{"compound": "diamond cubic Si", "space_group": "Fd-3m", "system": "Ta_Si, charge -1, spin 1, about Td symmetry, nucleus: Ta with 4 Si at 2.49 Å, part of the defect and with the most spin", "method": "DD-PBE0 on HSE06 geometries", "remark": "transition-metal guests' couplings missed their lab check; the orbital term is left out, and may be large; the isotropic part lacks core polarization", "¹⁸¹Ta anisotropic hyperfine parameter b (A∥ = a + 2b) [MHz]": 0.00}
{"compound": "beta-Si3N4", "space_group": "P63/m", "system": "Ta_Si, charge 0, spin 1/2, about Cs symmetry, nucleus: Ta with 5 N at 1.94 to 2.73 Å, part of the defect and with the most spin", "method": "r2SCAN on HSE06 geometries", "remark": "transition-metal guests' couplings missed their lab check; the orbital term is left out, and may be large; the isotropic part lacks core polarization; in a test radical the isotropic part was over 25% off the all-electron value", "¹⁸¹Ta anisotropic hyperfine parameter b (A∥ = a + 2b) [MHz]": 53.0}